Simulation summary

* Ca3 N7 P3 (P2/c, monoclinic): G₀W₀@r2SCAN calculated minimum direct gap minus fundamental gap from G0W0, excluding exciton binding 0.12 eV
* BaMg2Mo3O12 (P63/m): G₀W₀@r2SCAN calculated minimum direct gap minus fundamental gap from G0W0, excluding exciton binding 0.02 eV
* Ba4 Cl2 Se3 (R-3m, rhombohedral): G₀W₀@r2SCAN calculated minimum direct gap minus fundamental gap from G0W0, excluding exciton binding 0.23 eV
* Ba3 O3 Si1 (I-42m, tetragonal): G₀W₀@r2SCAN calculated minimum direct gap minus fundamental gap from G0W0, excluding exciton binding 0.00 eV
* N4 Na2 W1 Zr1 (I-4, tetragonal): G₀W₀@r2SCAN calculated minimum direct gap minus fundamental gap from G0W0, excluding exciton binding 0.10 eV
* Li2BaSnS4 (I-42m): G₀W₀@r2SCAN calculated minimum direct gap minus fundamental gap from G0W0, excluding exciton binding 0.00 eV
* La1 Se2 Tl1 (R-3m, rhombohedral): G₀W₀@r2SCAN calculated minimum direct gap minus fundamental gap from G0W0, excluding exciton binding 0.54 eV
* AcF3 (P63/mmc): G₀W₀@r2SCAN calculated minimum direct gap minus fundamental gap from G0W0, excluding exciton binding 0.00 eV